DFT results

Q: What does r2SCANh give for Sb2AsS2 (C2/m, monoclinic)?
A: The calculated largest spacing between adjacent energy levels near the Fermi level is 0.768 eV and the calculated E_gap (HOMO-LUMO) is 0.768 eV.

Q: What does HSE give for Zr2Hf3N4 (C2/m, monoclinic) (remark: doubtful: it includes the strain energy of another functional's geometry)?
A: The formation energy per atom is -1.6 eV atom⁻¹.

Q: What does r²SCAN give for a slab cut parallel to the (110) plane of WVNbTa (about 11 Å thick)?
A: The WF is 4.8 eV.

Q: What does r²SCAN give for In_Ir in A15 IrMo3 (1 in 8)?
A: The substitution energy is 1.2 eV.

Q: What does GGA-PBEsol give for a slab cut parallel to the (001) plane of IrCaO3 (about 10 Å thick)?
A: The length of lattice vector a is 5.620 Å, the unit-cell parameter b is 7.610 Å, the mean distance to the closest neighbouring atom is 2.025 Å and the thickness d from the bottommost to the topmost atom is 9.690 Å.

Task: estimate the HSE result for the (010) surface of RbKSe5 (Cm) (21.0 Å film).
Answer: mean distance to the closest neighbouring atom 2.649 Å, slab thickness between the outermost nuclei 21.03 Å and closest atom–atom distance 2.326 Å

Q: What does HSE12 give for the (1 1 0) facet of MoNb4 (I4/m, tetragonal) (20.6 Å film)?
A: The calculated energy gap is 0.0 eV.

Q: What does r²SCAN give for Ag_Cu in Cu2MgBa (P63/mmc, hexagonal) (1 in 16)?
A: The density of states within about 0.4 eV of the Fermi energy is 0.499 states/eV per atom.

Q: What does BLYP give for Ag3Ti3S8 (R-3m, rhombohedral)?
A: The density of states within about 0.4 eV of the Fermi energy is 0.362 states/eV per atom.

Q: What does r2SCAN+D3(BJ)-ATM give for S substituting for N (next to 4 Al) in Ga4Al3N3P4 (Cm) (1 in 9)?
A: The substitution energy is -0.2 eV.

Task: estimate the GGA-PBEsol result for the (11-20) facet of BiInTi4N2 (P-6m2, hexagonal) (8.0 Å film).
Answer: surface energy σ 1.6 J m⁻²

Q: What does DFT-LDA give for the (1 1 0) facet of MoScO4F (C2/m, monoclinic) (10.5 Å film) (remark: doubtful: it includes the strain energy of another functional's geometry)?
A: The surface energy σ is 0.6 J m⁻².

Q: What does DFT-LDA give for the (3 1 1) facet of Si-I (6.6 Å film, hydrogen-capped)?
A: The ionization potential (IP) is 5.3 eV.

Task: estimate the r2SCAN+D3(BJ)-ATM result for Br_Se (next to 1 Hf and 2 Sn) in Sn2ZrHf2Se10 (P-1, triclinic) (1 in 20) (remark: doubtful: it includes the strain energy of another functional's geometry).
Answer: substitution energy -0.9 eV

Q: What does r²SCAN give for WCo3 (I4/mmm)?
A: The calculated energy gap is 0.0 eV.

Task: estimate the PBEsol+D4 result for NpSe3 (P21/m).
Answer: calculated energy gap 0.0 eV